Simulation summary

V3Mn5Si16 (P2_1/m), (011) face by r2SCAN meta-GGA → surface formation energy 2.0 J m-2
BaNb2O4 (Pbcn) by HSE06 hybrid DFT → calculated smallest direct band-gap energy Eg,dir 1.44 eV
BN (P63/mmc) by HSE06 hybrid DFT → magnetization M 0.0 μB per atom
Ni3(Se2O7)(SeO4)2 (C2/c) by r2SCAN+U+rVV10 (remark: the magnetic order is undecided) → maximum local moment m_max 1.72 μB, saturation magnetization 0.00 T, energetic preference for ferromagnetism over the lowest-lying alternative ordering -8 meV per magnetic atom
CuAl (Pnma), (021) face by r2SCAN meta-GGA → surface formation energy 1.1 J m-2
Nb2O3 (R-3), (10-11) face by r2SCAN meta-GGA → surface formation energy 0.9 J m-2
Ca3SnS4 (Pm-3m) by r2SCAN meta-GGA → formation enthalpy -1.9 eV atom⁻¹
Sr2Si5N8 (Pmn2_1) by PBEsol ΔSCF → Stokes shift of the Ce³⁺ emission 0.34 eV
Th3PaC4 (C2/m) by r2SCAN+rVV10 → bulk modulus B 145 GPa
PtTe5 (P2/m), (001) surface by r2SCAN+rVV10 → surface formation energy 0.2 J m-2
CeZnV2O8 (C2/m) by HSE06 hybrid DFT → magnetization M 0.0 μB per atom
La2Y3Ge3 (P6_3/mcm), (0001) face by r2SCAN meta-GGA → surface formation energy 0.9 J m-2